the reaction CH3NC(CH3)NC* → CH2NC(CH3)NC* + H* on Ru(0001) by rev-vdW-DF2 → d(C–H) at the transition state for the bond being cleaved 1.55 Å, magnitude of the imaginary frequency at the transition state in the rigid-slab approximation 935 cm-1, Bader charge on the adsorbate in the transition state (net) -0.77 e, zero-point vibrational energy correction to the forward reaction barrier -0.16 eV
product-side complex on the gas-phase ligand-exchange pathway from IrF6 + Al(CH3)2Cl to IrClF5 + Al(CH3)2F, quartet by ωB97X-D3(BJ) → Al-F bond distance (bond that forms during the reaction) 1.66 Å, Mayer bond index of the Al-F bond that the reaction creates 1.11
GaCl2(H2O)–PH2 + H3O⁺(aq) (Ga–P acid hydrolysis, GaP cluster model), 3 further explicit waters, etchant at 1 mol/L, hydrolysis by PBE0-D3(BJ)/SMD//B3LYP-D4 (remark: this method missed its lab check; the change with temperature is unreliable; the metal has fewer neighbors than in many solids, so may react far more easily than its film; the metal may hold too few waters; ωB97M-V's barriers on metals are below measured ones) → log10 of the Eyring rate constant per bond (s⁻¹) at 80 °C and 1 M etchant 4.6, log10 of the Eyring rate constant per bond (s⁻¹) at 160 °C and 1 M etchant 4.2
a-Al2O3 with a surface OH coverage of 7.2 per nm², reaction OH* + CF3C2H4SH → C3H4F3S* + H2O, 1.11 nm² cell, gas at 10 Pa by transition-state theory on rev-vdW-DF2//r²SCAN+rVV10 (remark: this method missed its lab check on sticking probabilities; a lower path may exist; one patch of a glass that a learned potential made; the slab has a lower form) → E_a(from adsorbed state, 250 °C) in the Arrhenius rate law 0.91 eV, log10 of the first-order rate constant for reaction of the adsorbed species, in s⁻¹, at 250 °C 3.3, log10(k_rev/s⁻¹) at 250 °C 4.0, log10 γ (γ = reaction probability per collision) at 250 °C -7.7